DFT results

According to DFT-r2SCAN, the Fe2Co3Si(10-12) surface (space group P-3m1, trigonal) has a work function of 4.86 eV.

According to Boltzmann equation in r2SCAN+U, MgV2O5 (space group Cmcm) has a share of the lattice thermal conductivity that is tunnelling between modes at 300 K by the Boltzmann equation in r2SCAN+U of 6.81 % and a mean width of the phonons, as a share of their frequency, at 300 K by the Boltzmann equation in r2SCAN+U of 2.65 %.

According to optB86b-vdW, PdSe2 (space group Pa-3) has an energy of formation of -0.27 eV/atom.

According to DFT-r2SCAN, ScSiH (space group Cmcm, orthorhombic) has a bulk modulus of 100 GPa.

At the Boltzmann equation in r2SCAN level, zircon-type LuVO4 (space group I41/amd) shows a share of the lattice thermal conductivity that is tunnelling between modes at 300 K by the Boltzmann equation in r2SCAN of 4.99 %, a ratio of the best direction's lattice thermal conductivity to the worst's at 300 K by the Boltzmann equation in r2SCAN of 1.21, a lattice thermal conductivity in its worst direction at 300 K by the Boltzmann equation in r2SCAN of 6.44 W/(m K), a mean width of the phonons, as a share of their frequency, at 300 K by the Boltzmann equation in r2SCAN of 2.30 % and a mean lattice thermal conductivity at 300 K by the Boltzmann equation in r2SCAN of 6.88 W/(m K). In the lab, LuVO4 (I41/amd) shows a thermal conductivity of 7.5 W/(m K) (single crystal, along a, undoped, approximate literature average).

At the r2SCAN+rVV10 level, SmIrSb (space group Pnma, orthorhombic) shows a bulk modulus of 136 GPa.

According to DFT-r2SCAN, Mg2ZrIr3 (space group Cmmm, orthorhombic) has a density of 12.59 g/cm³, an energy above competing phases of -2 meV/atom, a cohesive energy of 5.78 eV/atom and a states at Fermi level of 0.25 per eV per atom.

According to r2SCAN+rVV10, Hg2Cd2ZnTe5 (space group C2, monoclinic) has a density of 6.64 g/cm³, an energy above competing phases of 5 meV/atom and a cohesive energy of 2.19 eV/atom.

According to DFT-r2SCAN, the Mn3Co20B6(111) surface (space group Fm-3m, cubic) has a surface energy of 2.37 J/m2.

According to DFT-r2SCAN, the (101) surface of TlMnCl3 (space group Pnma) has a surface energy of 0.23 J/m2.

At the DFT-HSE06 level, Ba2MgAs2 (space group Ibam) shows a calculated least direct gap of 1.24 eV.

According to DFT-r2SCAN, Ca2RhO3 (space group Immm) has a calculated band gap of 0.00 eV.